compound & system & functional & remark & Gibbs energy ΔG of the post-reactive complex relative to the reactants at infinite separation (25 °C) [kJ mol⁻¹] \\
\hline
Si-N bond-breaking reaction in wet etching of silicon nitride (modeled as a Si(OH)₃-NHSi(OH)₃ cluster) by aqueous HF₂⁻ with NH₄⁺ & 3 more waters included explicitly, 1 mol dm⁻³ etchant with its components already associated, proceeds associatively & ωB97M-V/C-PCM//B3LYP-D4 & this method missed its lab check & -41.0 \\
aqueous hydrolysis of the silicon model compound SiF$_3$-SiH$_2$OH at the Si-Si bond & 3 further explicit waters, in pure water, associative path & PBE0-D3(BJ)/SMD//B3LYP-D4 & this method missed its lab check & -99.6 \\
aqueous-phase scission of the tin–oxygen bond in SnF$_3$-OSn(OH)$_3$ (a molecular model for SnO$_2$) by H$_2$O$_2$ (whose oxygen–oxygen bond stays intact) & 3 further explicit waters, etchant at 1 mol/L, a path on which the metal first binds the new group & PBE0-D3(BJ)/SMD//B3LYP-D4 & this method missed its lab check; includes the metal's uptake of water; the metal may hold too few waters; forms with a further bridge, which can be much lower, were left out & -110.4 \\
the aqueous cleavage of the Si-O bond of Si(OSiH3)2(OH)-OSiH3 (a cluster model of SiO2) by H3PO4 with H3O⁺ & 3 further explicit waters, etchant at 1 mol/L, its parts already together, associative path & PBE0-D3(BJ)/SMD//B3LYP-D4 & this method missed its lab check & 35.6 \\
In–As bond cleavage in In(OH)$_2$(H$_2$O)-AsH$_2$ (a cluster model of InAs) by HF in aqueous solution & 2 further explicit waters, etchant at 1 mol/L, a path on which the metal first binds the new group & PBE0-D3(BJ)/SMD//B3LYP-D4 & this method missed its lab check; includes the metal's uptake of water; the metal may hold too few waters & 38.7 \\
Si etch reaction in which HF$_2$⁻(aq) accompanied by NH$_4$⁺(aq) cleaves the Si-Si bond of the model cluster SiH$_2$(OH)-SiH$_3$ & 3 further explicit waters, etchant at 1 mol/L, its parts already together, associative path & ωB97M-V/C-PCM//B3LYP-D4 & this method missed its lab check & -108.8 \\
the aqueous cleavage of the Si-Si bond of SiH3-SiH3 (a cluster model of silicon) by OH⁻ & 1 further explicit water, etchant at 1 mol/L, associative path & ωB97M-V/C-PCM//B3LYP-D4 & this method missed its lab check; with so few waters the separated reactants lie too high, so the etchant seems too reactive & -99.5 \\
the aqueous cleavage of the Si-Si bond of Si(SiH3)2(OH)-SiH3 (a cluster model of silicon) by OH⁻ & 6 further explicit waters, etchant at 1 mol/L, associative path & LC-ωPBE-D3(BJ)/SMD//B3LYP-D4 & this method missed its lab check & -79.0 \\